Computed values

At the DFT (r2SCAN) level, MgTi₃Zn₆ (P2₁/m, No. 11) shows a net spin moment of 0.00 Bohr magnetons per atom.

At the DFT (r2SCAN) level, Mg₁₄CrSb (P-6m2, No. 187) shows a net spin moment of 0.00 Bohr magnetons per atom.